Computed values

| Crystal | Symmetry | Method | Result |
|---|---|---|---|
| thallium antimony sulfide | P2₁/m, #11 | GGA-PBE | net magnetic moment μ 0.00 μB/atom |
| Pd4Te3 | Pm-3m | GGA-PBEsol | crystallographic density Dx 8.62 g/cm3; electronic density of states at the Fermi level N(EF) 0.67 per eV per atom |
| Al₂RaF₈ | I4̄2m, #121 | HSE | theoretical band gap 9.20 eV |
| Ni₂LuSi₃ | I4/mmm, #139 | r²SCAN | crystallographic density Dx 7.18 g/cm3; energy of cohesion 5.30 eV/atom; electronic density of states at the Fermi level N(EF) 0.396 per eV per atom |
| ZnPdBa₂ | Amm2, #38 | GGA-PBE | theoretical band gap 0.00 eV |
| NbBaS₃ | P6₃/mmc, #194 | r2SCAN+rVV10, for the best-conducting or the mean polarisation | energy ħω_pl of the lowest plasma resonance (highest-conductivity or mean polarisation) 1.27 eV |
| GaAcSi | P6̄m2, #187 | r2SCAN+rVV10 | cell volume per atom 24.2 Å³ per atom |
| NaRbSiO₃ | Cmce, #64 | r²SCAN | electronic part of the relative permittivity (εel) 2.31; frequency of the lowest-lying optic mode at the zone centre -95 cm⁻¹; max. Gamma-point phonon frequency (incl. LO/TO splitting) 1083 cm⁻¹ |